When an Al vacancy defect in tetragonal tantalum trialuminide (Al₃Ta) (I4/mmm, No. 139) (Al 2b site, D0_22 structure) is calculated with RPBE + dilute-defect thermodynamics (remark: not checked against measurements), the effective formation energy at low temperature (stoichiometric crystal) is 1.24 eV.
We ran transition-state theory on HSE06-D3(BJ)//r²SCAN+rVV10 on the etch step (*O)2Si(CH3)2 + HCl(g) → (*O)2SiCl(CH3) + CH4(g) (HCl replacing CH3) on amorphous SiO₂ surface bearing 4.1 Si-CH₃ groups per square nanometer (Si site, starting coordination 2 O (1.64, 1.65 Å) + 2 C (1.84, 1.85 Å), rupture of the 1.84 Å bond, lateral cell area 1.45 nm²) (remark: r2SCAN+rVV10 missed its lab check on barriers; may include the release of crowding strain; one patch of a glass that a learned potential made; one site of one small amorphous model) and found that its log10 of the rate of crossing the barrier in s⁻¹ (from the gas at 1 Torr, per free site, 25 °C) is -25.2, its log10 of the rate of crossing the barrier in s⁻¹ (from the gas at 1 Torr, per free site, 250 °C) is -13.4, its log10 of the rate of crossing the barrier in s⁻¹ (from the gas at 1 Torr, per free site, 600 °C) is -7.0, its log10 of the rate constant of crossing the barrier in s⁻¹ (from the adsorbed state, 25 °C) is -21.1, its log10 of the rate constant of crossing the barrier in s⁻¹ (from the adsorbed state, 250 °C) is -7.2 and its log10 of the rate constant of crossing the barrier in s⁻¹ (from the adsorbed state, 600 °C) is 0.1.
We ran transition-state theory on ωB97M-V//r²SCAN+rVV10 on the reaction O-H* + Ru(tmm)(CO)3 → O-Ru(CO)3(tmm·H)* (Ru(tmm)(CO)3 = tricarbonyl(trimethylenemethane)ruthenium) at a full inhibitor layer of 3-hexyne (bound by hexyne + H* → C6H11*; 3.0 per nm²) on hydroxylated monoclinic ZrO2(-111), with 4.5 bridging OH per nm² (1.33 nm² cell, gas at 10 Pa) (remark: not checked against measurements; a higher saddle may lie on the way; with estimated vibrations) and found that its Arrhenius activation energy of the reaction from the adsorbed state (250 °C) is 3.82 eV, its log10 of the rate constant of the reaction from the adsorbed state in s⁻¹ (250 °C) is -23.6, its log10 of the reverse rate constant in s⁻¹ (250 °C) is 4.3 and its log10 of the forward rate per site in s⁻¹, ignoring the reverse reaction (250 °C) is -33.1.
We ran binary-encounter-Bethe (BEB) theory on Hartree-Fock orbitals with an ωB97M-V threshold on gaseous NF (name: nitrogen monofluoride) (remark: not checked against measurements) and found that its total electron-impact ionization cross section at 200 eV is 2.36 Å², its total electron-impact ionization cross section at 500 eV is 1.56 Å² and its total electron-impact ionization cross section at 1000 eV is 0.990 Å².
We ran DFT (PBEsol) on perovskite-phase BaTiO₃ with 1 calcium substituted for titanium and 1 oxygen vacancy for every 8 formula units (most favorable arrangement found, cell and ions relaxed, space group P1, pseudo-cubic axes with a ≤ b ≤ c, monodomain fixed-strain response at 0 K) (remark: the same calculation in r2SCAN+rVV10 missed its lab check; a lower form of the perovskite cell exists; functionals give different space groups; seems to include a switch that may be irreversible; the cell is polar, so this may be a frozen ferroelectric's response) and found that its permittivity between fields of ±1 MV/cm (along a) is 138, its polarization induced by 1 MV/cm (along a, in the stiffer sense) is 10.35 μC/cm², its energy density stored at 1 MV/cm (along a, in the stiffer sense) is 3.46 J/cm³, its polarization induced by 1 MV/cm (along a, in the softer sense) is 13.98 μC/cm² and its energy density stored at 1 MV/cm (along a, in the softer sense) is 3.65 J/cm³.
We ran r²SCAN-D4//ωB97X-D3(BJ) on Cl⁻ production by DEA to gas-phase TiCl(NH₃) with Ti(NH₃) as the neutral fragment (remark: not checked against measurements; a ground state's spin is unsure) and found that its thermochemical threshold energy at 0 K is 1.75 eV.
When the gas-phase reaction Sn(NH2)2(NMe2)2 → Sn(NH2)(NMe2)2 + NH2 is calculated with CCSD(T)//PBE0-D3(BJ) (remark: not checked against measurements), the bond dissociation enthalpy at 298 K is 299.0 kJ/mol.
When Ba-doped monoclinic Hf₀.₅Zr₀.₅O₂ (P21/c) with Ba on 6.25% of cation sites and charge-compensating vacancies on 3.12% of O sites (fully relaxed, single Hf₁₅Zr₁₅Ba₂O₆₂ SQS) is calculated with HSE06 on r²SCAN+rVV10 geometries (remark: not checked against measurements), the highest filled level relative to the polar Pca21 phase's (aligned at the anions) is -0.02 eV and the lowest empty level relative to the polar Pca21 phase's (aligned at the anions) is 0.09 eV.
When Hf₀.₅Zr₀.₅O₂:Ti (Pca2₁, Ti on 12.5% of cation sites) ((001)-oriented film at 0% biaxial strain, single Hf₁₄Zr₁₄Ti₄O₆₄ special quasirandom structure) is calculated with DFT (PBEsol) (remark: not checked against measurements), the theoretical band gap (counting any defect levels) is 2.95 eV.
We ran HSE06 on r²SCAN geometries on a Zn atom (bonded to 4 O; 2.88 Å from the defect) at interstitial H (charge -1; as a hydroxyl; nearest metals Zn at 2.5 Å, Zn at 2.5 Å, Zn at 2.6 Å, Ga at 2.7 Å and In at 2.8 Å) in amorphous indium gallium zinc oxide with an atomic ratio of In:Ga:Zn = 1:1:2 (remark: such values missed their lab check; a learned potential made the glass; metals trap two of the electrons, and in HSE06 such forms are almost never as stable as charge +1; includes a lasting rearrangement of the glass) and found that its quadrupole coupling C_Q of ⁶⁷Zn is -28.8 MHz.
We ran HSE06 on r²SCAN+rVV10 geometries on a free-standing (001) slab of polar orthorhombic (Pca21) Hf₀.₅Zr₀.₅O₂ with 6 cation layers (polar axis c, Hf and Zr in alternate planes, with 2 × (O replaced by NH) on each face per 26 Å² cell, faces named by its polarization as cut) (remark: not checked against measurements) and found that its energy of the crystal that it was cut from relative to the bulk monoclinic (P21/c) phase is 67.1 meV per cation.
We ran DFT (r2SCAN) on an H atom (neighbours Zn at 1.74 Å (which has 4 O), In at 1.87 Å (5 O), In at 2.37 Å (5 O); nearest O at 2.60 and 2.63 Å) at an O vacancy holding one H (charge 0; as H on metal; the missing O was bonded to 2 In, 1 Ga and 1 Zn; nearest metals Zn at 1.9 Å, Ga at 2.0 Å, In at 2.1 Å, In at 2.2 Å and Ga at 3.7 Å) in amorphous In-Ga-Zn oxide (In:Ga:Zn = 3:1:2) (remark: not checked against measurements; a learned potential made the glass; it may ionize in a larger cell; this form is never the stable one in HSE06) and found that its isotropic ¹H hyperfine coupling is 65.2 MHz, its principal ¹H hyperfine value (smallest in size) is 59.7 MHz, its principal ¹H hyperfine value (middle in size) is 61.3 MHz and its principal ¹H hyperfine value (largest in size) is 74.6 MHz.
When Ru on Ga's site in zinc-blende GaP (F-43m) (net spin 0 μB at charge +1 and 1 μB at charge 0) is calculated with hybrid DFT (HSE06) (remark: such barriers missed their lab check, and real ones can be far lower), the Marcus capture barrier (electron capture at charge +1) is 1.79 eV, the classical capture barrier from the configuration-coordinate curves (hole capture at charge 0) is 0.66 eV and the Marcus capture barrier (hole capture at charge 0) is 0.46 eV.
We ran r²SCAN+rVV10 on the reaction Ru(dmbd)(CO)3 → Ru(dmbd)(CO)2* + CO* (dissociative adsorption; dmbd = 2,3-dimethylbutadiene) on unpassivated Ta(110) surface (surface cell area 1.23 nm²) (remark: this method missed its lab check on barriers) and found that its activation barrier (from the adsorbed state) is 0.43 eV, its transition-state energy (relative to the separated reactants) is -7.67 eV and its reverse barrier is 0.88 eV.
When gaseous Sn(SiCl3)Cl3 (name: trichloro(trichlorosilyl)tin) is calculated with ωB97X-D3(BJ), the Hirshfeld charge on the Sn atom is 0.42 e, the Hirshfeld charge on the trichlorosilyl ligand is 0.09 e and the Hirshfeld charge on each lone Cl on the central Sn is -0.17 e.
We ran r²SCAN+rVV10 on AlCl3 adsorbed on GaN(10-10), with one NH2 on each top Ga and one H on each top N (coverage 1.01 per nm², intact) (remark: not checked against measurements; counts from the monomer, though the vapour can be largely dimers) and found that its adsorption energy (negative if bound) is -2.82 eV.